Within PBE0, AgZr7O16 (space group P1) is found to have a theoretical VBM–CBM gap of 3.03 eV.